Task: estimate the B2GP-PLYP-D3(BJ)//ωB97X-D3(BJ) result for the gas-phase dissociative ionization e⁻ + RhCl(NH2) → RhCl + NH2⁺ + 2 e⁻ (remark: not checked against measurements; a ground state's spin is unsure).
Answer: thermochemical threshold Eth(0 K) 13.53 eV

Task: estimate the RPBE ΔSCF on r2SCAN+rVV10 geometries result for an I atom (bonded to Hf, and to W of the surface; one of 2 alike) of intact adsorbed HfI4 on clean W(110) surface (coverage 0.88 per nm²) (remark: not checked against measurements; partly dissociated, with a bond stretched by over 18%).
Answer: ΔEB(I 3d5/2) relative to Hf-bonded I in HfI₄ gas with the surface's pre-adsorption work function added -1.53 eV

Task: estimate the r2SCAN + transition-state theory result for hydrogen interstitial (H_i) in amorphous In₂O₃ (remark: a learned potential made the glass; the activation energy is too high, to judge by measurements).
Answer: σEa of the defect diffusion coefficient over samples, charge +1, 100 to 400 °C 0.13 eV

Task: estimate the RPBE//rev-vdW-DF2 result for Ta(NH2)I4 adsorbed on N-terminated ε-TaN(10-11) (remark: the same calculation in rev-vdW-DF2 missed its lab check; some starts fell apart, so it may be short-lived).
Answer: formation energy w.r.t. Ta(s) + HI(g) + NH₃(g) + H₂(g) -6.42 eV

Q: What does scalar-relativistic MP2 give for an isolated neutral Be–Cs atom pair (lowest electronic state found, relative to the separate atoms) (remark: not checked against measurements)?
A: The V(r = 0.4 Å) is 907.7 eV, the V(r = 0.45 Å) is 682.0 eV, the V(r = 0.5 Å) is 520.7 eV, the V(r = 0.6 Å) is 311.8 eV, the V(r = 0.7 Å) is 194.6 eV and the V(r = 0.8 Å) is 127.8 eV.

Task: estimate the transition-state theory on HSE06-D3(BJ)//r2SCAN+rVV10 result for the reaction MoO2Cl2 → MoO2Cl* + Cl* on a-TiO₂ with an OH site density of 4.1 sites/nm² (1.46 nm² cell, gas at 10 Pa) (remark: r2SCAN+rVV10 missed its lab check on sticking probabilities; one patch of a glass that a learned potential made; the product can fall back, so it assumes a further step that takes 1 s; with estimated vibrations).
Answer: log10 of the net rate per site in s⁻¹ at 150 °C, ignoring competing reactions -3.4, log10 of the net rate per site in s⁻¹ at 250 °C, ignoring competing reactions -4.4, log10 of the net rate per site in s⁻¹ at 350 °C, ignoring competing reactions -5.9 and log10 of the net rate per site in s⁻¹ at 450 °C, ignoring competing reactions -7.0

Task: estimate the r2SCAN on r2SCAN+rVV10 geometries result for the reaction Si-O + HCl → Si-Cl + H-O of one molecule with one Si-O bond in bridged organosilica glass (SiCOH) with 25% CH₂ and 75% O bridges (simulated as Si₃₂C₁₆O₄₈H₃₂) (at one 1.62 Å bond picked as typical, with the attacked Si bonded to 3 O and 1 C, and the leaving O to 2 Si at an angle of 142° to the bond) (remark: not checked against measurements; the glass is a bond-switching model).
Answer: E(pre-reaction complex) − E(empty glass) − E(free molecule) -0.01 eV

Q: What does DFT-r2SCAN give for N on O's site in amorphous In-Ga oxide (In:Ga = 2:1) (charge -1, as a nitride ion, with N bonded to Ga at 1.88 Å, Ga at 1.89 Å, In at 2.06 Å, In at 2.13 Å) (remark: a learned potential made the glass)?
A: The highest harmonic LVM wavenumber of the defect in a rigid host is 732 cm⁻¹ and the Bader charge on that N atom is -1.60 e.

Q: What does RPBE give for C-doped Rh Σ5 (210)[001] symmetric tilt grain boundary (fcc) (one solute atom per 0.81 nm²) (remark: the same calculation in r2SCAN missed its lab check)?
A: The segregation energy at the most stable site, relative to an interstitial site in bulk Rh (negative = favorable segregation) is -0.89 eV.

Task: estimate the PBE0-D3(BJ)//ωB97X-D3(BJ) result for dissociative electron attachment to gas-phase SbOCl₃ yielding SbOCl₂⁻ + Cl (remark: not checked against measurements).
Answer: thermochemical threshold Eth(0 K) -1.36 eV

Task: estimate the ωB97M-V//ωB97X-D3(BJ) result for dissociative electron attachment to gas-phase GeOCl₂ yielding GeCl₂⁻ + O (remark: not checked against measurements).
Answer: thermochemical threshold Eth(0 K) 1.73 eV

Q: What does harmonic transition-state theory on optB88-vdW//rev-vdW-DF2 give for the reaction Ir(Me-amd)* + H* → Ir* + HMe-amd* on Si-terminated IrSi(011) (axes b < a < c) (HMe-amd: N,N'-dimethylacetamidine, Me-amd: N,N'-dimethylacetamidinate) (remark: the same calculation in rev-vdW-DF2 missed its lab check on barriers; the saddle is only one stage's, and another may be higher; DFT didn't follow the whole path)?
A: The log10 of the backward rate constant in site⁻¹ s⁻¹ at 300 °C and unit coverages is 8.9.

Q: What does RPBE//rev-vdW-DF2 give for the reaction HI* → H* + I* on Al-terminated θ-CuAl2(001) precovered with 10.9 F per nm² (1.46 nm² cell) (remark: the surface itself rearranges; the layer rearranges into a lower form than its reference; the layer has a lower arrangement that the search missed; counts from the reactant's rearranged layer; the top may be too high, as its layer is in a higher form than the reactant's; the search may have missed a lower arrangement of the layer; may include a further rebuilding of the surface; only an estimate, as no saddle converged; the reactant is unbound in this method, so this means little)?
A: The activation energy from the adsorbed reactant is 0.10 eV.

Task: estimate the LAK + defect scattering theory result for Mg on Au's site in Au (space group Fm-3m) (remark: spin-orbit coupling would change it).
Answer: residual resistivity increase per at.% of defects, dilute limit 1.32 μΩ cm per at.%

Q: What does HISS give for ordinary Si–Si bond in the vicinity of the Si(001)/SiO₂ interface (0.2 Å into the amorphous SiO2 from interface 2, total charge 0, reaction: Si-Si + HF → Si-F + H-Si) (remark: one path at one site in one model; more than one step, with one saddle converged; not checked against measurements)?
A: The relative energy of the transition state (zero: separated neutral site and HF gas molecule) is 2.29 eV.

Q: What does DFT-r2SCAN give for an O atom (bonded to 3 Ga; 3.43 Å from the defect) at interstitial H (charge -1; as a hydroxyl; nearest metals Ga at 2.4 Å, In at 2.5 Å, In at 2.8 Å, Ga at 2.9 Å and Ga at 3.0 Å) in amorphous ternary oxide containing indium and gallium in a mole ratio of 1 to 2 (remark: not checked against measurements; a learned potential made the glass; it may ionize in a larger cell; metals trap two of the electrons, and in HSE06 such forms are almost never as stable as charge +1; without the cell's charged background, about 0.2 eV higher per unit of positive charge; with the core hole its sign may differ)?
A: The O 1s XPS binding energy shift (initial-state approximation) referenced to the mean of all O sites in the defect-free film is 0.23 eV and the initial-state oxygen 1s core-electron binding energy minus that of the same atom without the defect is 0.01 eV.

Q: What does DD-r2SCAN give for N on O's site next to Sn on In's site in InGaZnO4 (space group P2/m) (with its cations ordered, in its lowest form at each charge) (remark: the pair may not be bound; the supercell may bias an open shell's anisotropy; not checked against measurements)?
A: The lowest principal value of the defect elastic dipole, q = +1, Fermi energy at the valence-band maximum (expansion positive) is -2.0 eV, the intermediate principal value of the elastic dipole tensor (positive = expansive) for charge state +1, Fermi level at the VBM is 0.9 eV and the highest principal component of the elastic dipole tensor, P_max (charge state +1, Fermi level at the valence band maximum, positive for expansion of the host) is 7.7 eV.

Q: What does optB88-vdW//rev-vdW-DF2 give for flake-C10 adsorbed on Mo(110) (flake-C10: two fused rings of six bare carbon atoms) (remark: the same calculation in rev-vdW-DF2 missed its lab check)?
A: The ΔE_form (ref. CH₄(g) and H₂(g)) is 13.09 eV.

Task: estimate the r2SCAN on r2SCAN+rVV10 geometries result for an N atom (in C9H24HfN3; bonded to 2 C and Hf; one of 2 alike) of the adsorbed product of the step N-H* + Hf(NEtMe)4 → N-Hf(NEtMe)3* + HNEtMe on α-cristobalite SiO2(101) with 4.9 NH2 per nm² (coverage 0.61 per nm²) (remark: one of several forms of this termination; the surface is metastable, as it has a lower form; the product may have lower forms).
Answer: ground-state Bader charge of N -1.28 e, Bader charge of N with the core hole (hole charge included) -1.20 e, increase in the adsorbate's Bader electron population with the core hole (an overestimate of the charge transfer) 0.12 and range of initial-state N 1s core-level shifts among like atoms (max − min) 0.06 eV

Task: estimate the B2GP-PLYP-D3(BJ)//ωB97X-D3(BJ) result for the gas-phase ion-pair formation e⁻ + SiMeF → SiMe⁺ + F⁻ + e⁻ (remark: not checked against measurements).
Answer: thermochemical threshold Eth(0 K) 9.86 eV

Q: What does transition-state theory on optB88-vdW//r2SCAN+rVV10 give for the reaction [C6H6N]* + MoO2Br2 → Br* + [C6H6N]MoO2Br at a full inhibitor layer of aniline (bound by aniline → C6H6N* + ½ H2; 4.5 per nm²) on bare (100) face of TiN (1.78 nm² cell, gas at 10 Pa) (remark: not checked against measurements; from a constrained structure, not a true saddle; in the adsorbed product the ligand only bridges to the surface; its electronic state is in doubt; other bonds change too; the top may be a constrained point on the way into the layer; with estimated vibrations)?
A: The log10 of the net rate per site in s⁻¹ at 250 °C, ignoring competing reactions is -18.7, the log10 of the net rate per site in s⁻¹ at 400 °C, ignoring competing reactions is -14.9 and the log10 of the net rate per site in s⁻¹ at 550 °C, ignoring competing reactions is -12.5.

Task: estimate the ωB97M-V//ωB97X-D3(BJ) result for the gas-phase dissociation TeF2⁻ → TeF + F⁻ (remark: not checked against measurements).
Answer: reaction energy for dissociation at 0 K 2.55 eV

Task: estimate the PBE0-D3(BJ)/SMD//B3LYP-D4 result for the aqueous cleavage of the In-O bond of In(OH)2(H2O)-OGa(OH)2(H2O) (a cluster model of an oxide of In, Ga, Zn or Sn, such as IGZO or ITO) by H2O2 (keeping its O-O bond) (3 further explicit waters, etchant at 1 mol/L, a path on which the metal first binds the new group) (remark: this method missed its lab check; includes the metal's uptake of water; the metal may hold too few waters; forms with a further bridge, which can be much lower, were left out).
Answer: ΔG of the reactant complex vs. separated reactants (25 °C) -39.3 kJ mol⁻¹, activation free energy from the separated reactants to the first transition state (In–O bond formation) at 25 °C -23.1 kJ mol⁻¹, Gibbs energy change at 25 °C from the separated reactants to the first intermediate (bond uncleaved, metal bearing a new group other than water) -33.4 kJ mol⁻¹, ΔG‡ of TS2 (2 H transfers) measured from the separated reactants at 25 °C -23.4 kJ mol⁻¹, ΔG of the second intermediate vs. separated reactants (bond intact, new ligand other than H2O on the metal, 25 °C) -36.6 kJ mol⁻¹ and free energy of the third transition state (In-O bond breaking) with respect to the isolated reactants at 25 °C 1.4 kJ mol⁻¹

Task: estimate the rev-vdW-DF2 on r2SCAN+rVV10 geometries result for the reaction Ga-O + H2O → Ga-OH + H-O of one molecule with one Ga-O bond in amorphous Ga₂O₃ network (at one 1.89 Å bond picked for a low transition state, with the attacked Ga bonded to 5 O, and the leaving O to 3 Ga at angles of 103° and 118° to the bond) (remark: the same calculation in r2SCAN+rVV10 missed its lab check on reaction energies; a learned potential made the glass; other bonds change too; the search is unsure in glasses with a metal).
Answer: reaction energy ΔE referenced to the isolated molecule and the bare glass, negative if favorable -0.48 eV

Q: What does HSE06+rVV10 on r2SCAN+rVV10 geometries give for one Sb atom on free-standing graphene with a single C vacancy (remark: not checked against measurements)?
A: The energy barrier for passing through the monolayer from the landing site is 5.58 eV.

Q: What does rev-vdW-DF2 give for substitutional Zr at the Co site 3.8 Å below the Si-terminated CoSi₂(111) surface (Zr relaxes off the site) (remark: this method missed its lab check on pure metals; the thin clean slab is slightly more stable with its upper planes slid; a host atom moved far off its site)?
A: The formation energy of substitutional Zr on the Co site, referenced to solid Zr and ferromagnetic solid Co is 1.86 eV.

Q: What does DD-RSH-CAM give for As_Zn in zinc-blende ZnSe?
A: The minimum As–Se interatomic distance in charge state +3 is 2.36 Å, the magnitude of the As displacement from its lattice site for defect charge +3 is 0.02 Å, the minimum As–Se interatomic distance in charge state +2 is 2.45 Å, the magnitude of the As displacement from its lattice site for defect charge +2 is 0.04 Å, the minimum As–Se interatomic distance in charge state +1 is 2.50 Å and the magnitude of the As displacement from its lattice site for defect charge +1 is 0.15 Å.

Task: estimate the ωB97M-V//ωB97X-D3(BJ) result for dissociative electron attachment to gas-phase GeH(GeH₃) yielding H⁻ and Ge(GeH₃) (remark: not checked against measurements).
Answer: thermochemical threshold Eth(0 K) 2.11 eV

Task: estimate the LAK on r2SCAN geometries result for InP (F-43m) with C replacing 1.56% of the P atoms (3.1×10²⁰ cm⁻³) (periodic array of neutral dopants, at the undoped r2SCAN+rVV10 lattice, no spin-orbit coupling) (remark: the same calculation in HSE06 missed its lab check).
Answer: Burstein–Moss shift of the undoped host at the same hole concentration in the rigid-band approximation 0.209 eV, hole optical mass from rigid-band filling of the pure host to the same carrier concentration 0.537 m₀ and bare plasma frequency ωp of the pristine host under rigid-band p-type doping to the same carrier density 0.887 eV

Q: What does B2GP-PLYP-D3(BJ)//ωB97X-D3(BJ) give for gaseous PdO(OH) (name: hydroxooxopalladium) (remark: the doublet is spin-contaminated, so the true gap may differ much)?
A: The doublet-state electronic energy with respect to the quartet state is 0.22 eV.

Task: estimate the DFT-r2SCAN result for Cu substitution for Si at the (112)[1-10] symmetric tilt GB in C11b-type MoSi₂ (one solute atom per 0.82 nm²) (remark: not checked against measurements).
Answer: Rice-Wang embrittlement energy per solute atom, signed negative for embrittlers and positive for cohesion enhancers, solute at its lowest-energy site on either fracture surface 0.13 eV, W_sep(segregated) − W_sep(clean), solute at the lowest-energy site on either fracture surface 0.03 J/m² and solute segregation energy to the free surface of MoSi₂, substitutional bulk reference, most favourable site on either fracture surface (negative favours segregation) -0.55 eV

Q: What does CCSD(T)//ωB97X-D3(BJ) give for the gas-phase electron-impact dissociative ionization e + CHF₂Br → CF₂Br⁺ + H + 2e?
A: The thermochemical threshold Eth(0 K) is 12.65 eV.